First-principles data

Task: estimate the r²SCAN result for AuSi (space group No. 12).
Answer: CIELAB lightness L* 77, CIE 1976 a* coordinate 1, CIELAB b* 0.00 and chroma (C*$_{ab}$) 1

Q: What does r²SCAN give for YAu2Zn (space group Pnma)?
A: The CIELAB lightness L* is 80, the CIE 1976 a* coordinate is 0.00, the CIELAB b* is 4 and the chroma (C*$_{ab}$) is 4.

Task: estimate the r²SCAN result for IrCu$_{2}$Al$_{4}$ (space group No. 65).
Answer: CIELAB lightness L* 74, CIE 1976 a* coordinate 0.00, CIELAB b* -5 and chroma (C*$_{ab}$) 5

Q: What does r²SCAN give for Ag$_{5}$Au (space group No. 123)?
A: The CIELAB lightness L* is 98, the CIE 1976 a* coordinate is -4, the CIELAB b* is 11 and the chroma (C*$_{ab}$) is 12.

Task: estimate the r²SCAN result for Ca$_{2}$PdCu$_{3}$Ga$_{4}$ (space group No. 115).
Answer: CIELAB lightness L* 90, CIE 1976 a* coordinate -2, CIELAB b* 7 and chroma (C*$_{ab}$) 7

Q: What does r2SCAN+U give for Eu$_{2}$VO$_{4}$ (space group No. 12)?
A: The CIELAB lightness L* is 39, the CIE 1976 a* coordinate is -3, the CIELAB b* is -10 and the chroma (C*$_{ab}$) is 10.

Task: estimate the r²SCAN result for Ta$_{4}$WMn$_{5}$ (space group No. 123).
Answer: CIELAB lightness L* 82, CIE 1976 a* coordinate 0.00, CIELAB b* 1 and chroma (C*$_{ab}$) 1

Q: What does r²SCAN give for Hf2NbIn (space group P4/mmm)?
A: The CIELAB lightness L* is 73, the CIE 1976 a* coordinate is 4, the CIELAB b* is -5 and the chroma (C*$_{ab}$) is 6.

Task: estimate the r²SCAN result for Ca2RhAs2 (space group C2/m).
Answer: CIELAB lightness L* 68, CIE 1976 a* coordinate 2, CIELAB b* 4 and chroma (C*$_{ab}$) 4

Task: estimate the r2SCAN+rVV10 result for Hf$_{3}$Bi$_{2}$Te$_{2}$ (space group No. 12).
Answer: CIELAB lightness L* 70, CIE 1976 a* coordinate -1, CIELAB b* -2 and chroma (C*$_{ab}$) 2

Task: estimate the r²SCAN result for NiRhIn2 (space group P4/mmm).
Answer: CIELAB lightness L* 72, CIE 1976 a* coordinate 1, CIELAB b* 7 and chroma (C*$_{ab}$) 7

Task: estimate the r²SCAN result for SrFe$_{2}$Rh$_{3}$ (space group No. 191).
Answer: CIELAB lightness L* 84, CIE 1976 a* coordinate -2, CIELAB b* 1 and chroma (C*$_{ab}$) 2